First-principles data

Calculations on an H atom (neighbours Ga at 1.64 Å (which has 3 O), In at 2.11 Å (5 O); nearest O at 2.73 and 2.76 Å) at an O vacancy holding two H (charge 0; as two H on metals; the missing O was bonded to 3 In and 1 Ga; nearest metals Ga at 1.9 Å, In at 2.3 Å, In at 2.4 Å, In at 2.8 Å and In at 3.6 Å) in InGaZnO4 (amorphous, low density, 5.53 g/cm³) with HSE06 on r²SCAN geometries (remark: such values missed their lab check, which had only other elements; a learned potential made the glass; includes a lasting rearrangement of the glass) yield a ²H quadrupolar coupling constant (C_Q) of 0.064 MHz and an EFG tensor asymmetry of 0.31.